| Formula | Case | Method | Slab ε_LUMO referenced to the vacuum level (after the step, any evolved gas removed) [eV] |
|---|---|---|---|
| α-cristobalite SiO2(101) surface with 4.9 single silanol groups/nm² | reaction O-B(OiPr)2* + H2O → O-B(OH)(OiPr)* + iPrOH (co-reactant's ligand exchange; following O-H* + B(OiPr)3 → O-B(OiPr)2* + iPrOH; the grafted B is bonded to one O of the surface), periodic cell with a 1.63 nm² cross section | HSE06-D3(BJ)//r2SCAN+rVV10 | -1.42 |